{"formula": "initial complex formed between Ni(CO)3 and H2S in the gas phase before the oxidative-addition step that yields NiH(SH)(CO)3", "case": "singlet", "xc": "PW6B95-D3(BJ)//ωB97X-D3(BJ)", "remark": "not checked against measurements", "ΔH(298 K) relative to separated reactants [kJ/mol]": -37.2}
{"formula": "HfSiO4", "sg": "I41/amd", "case": "Mn on Si's site", "xc": "DD-RSH-CAM", "remark": "the carriers may be the host's own; a charge may not be stable; this method missed its lab check", "most positive stable charge state [e]": 3}
{"formula": "Pca2₁ Hf0.75Zr0.25O2 with 3.12% Ti on the cation sites", "case": "stress-free, one quasi-random Hf23Zr8TiO64 cell", "xc": "r²SCAN+rVV10", "mean strain-clamped static permittivity, electronic plus ionic": 23.0, "static dielectric constant along the long a axis at fixed strain": 20.3, "strain-clamped static dielectric constant εbb": 25.1, "static relative permittivity εr along the polar c-axis at constant strain": 23.7}
{"formula": "gaseous ReF3", "case": "name: rhenium trifluoride", "xc": "G0W0@ωB97X-D3(BJ)//ωB97X-D3(BJ)", "remark": "not checked against measurements", "binding energy of occupied level 7 counted down from the HOMO, degenerate levels counted once [eV]": 17.9, "binding energy of occupied level 8 counted down from the HOMO, degenerate levels counted once [eV]": 37.3}
{"formula": "elementary step *CH3NH2 → *CH3NH + *H on tetragonal-phase MoSi2(110) with mixed Mo/Si termination", "xc": "harmonic transition-state theory on rev-vdW-DF2", "remark": "this method missed its lab check on barriers", "base-10 logarithm of the forward reaction rate constant in s⁻¹ at 200 °C": 0.0, "base-10 logarithm of the forward reaction rate constant in s⁻¹ at 300 °C": 2.3, "base-10 logarithm of the forward reaction rate constant in s⁻¹ at 400 °C": 3.9, "log10 of the site-normalized backward rate constant in s⁻¹ at unit coverages, 300 °C": 2.4, "common logarithm of the reaction probability per molecule striking the surface from the gas at 300 °C": -3.0}
{"formula": "aqueous [Pd(C3H2O4)(OH)(H2O)]⁻ ion", "case": "square planar, singlet, ligand bound by 2 carboxyl O; ligand, in any protonation state: malonate", "xc": "ωB97M-V/SMD//B3LYP-D4 with no outer waters", "HOMO energy [eV]": -9.215, "orbital energy of the possibly diffuse LUMO [eV]": 0.455, "continuum solvation free energy ΔG_solv [kJ/mol]": -303.6, "dipole moment in the center-of-mass frame [D]": 11.00}
{"formula": "amorphous InGaZnO4 of low density (5.53 g/cm³)", "case": "O atom (bonded to 1 In, 1 Ga and 2 Zn; 3.60 Å from the defect) at two interstitial H from a split H2 (charge 0; as one H on metal and a hydroxyl; the metals nearest to either H are Zn at 1.6 Å, Ga at 2.4 Å, Zn at 2.5 Å, Ga at 2.6 Å and Zn at 2.7 Å)", "xc": "LAK on r²SCAN geometries", "remark": "such values missed their lab check; a learned potential made the glass", "electric quadrupole coupling constant C_Q of the O-17 nucleus [MHz]": 3.46}
{"formula": "gas-phase conversion of Ti(CH3)Cl3 to Ti(NH2NH)(CH3)Cl2 via protonolysis by N2H4 with release of HCl", "xc": "CCSD(T)//ωB97X-D3(BJ)", "remark": "the same calculation in ωB97M-V missed its lab check on activation energies; the saddle lies below the separated products; its basis overbinds saddles with such heavy atoms, so the barrier is probably too low", "ΔH‡(298 K) relative to separated reactants on the singlet surface [kJ/mol]": 5.7}